* zinc-blende GaP in F-43m, Te on P's site next to a vacancy of P, charge +1, spin 1/2, about C1 symmetry: r²SCAN on HSE06 geometries (remark: this charge is never the stable one) spin population summed over all Ga atoms 0.65 electrons, spin population summed over all P atoms 0.34 electrons, spin population summed over all Te atoms 0.01 electrons
* bare In0.5Ga0.5As(110), F atom (bonded to Ga of the surface) of reacted ClF3 (split into Cl (on As and In), F (on Ga), F (on In) and F (on Ga and In)), coverage 0.69 per nm²: r²SCAN ΔSCF on r²SCAN+rVV10 geometries (remark: its lab check passed, but had no case like this; the alloy is an ordered stand-in; other products may be lower) F 1s BE (vs. E_vac of the adsorbate-free surface, one-point calibration to experiment) 688.42 eV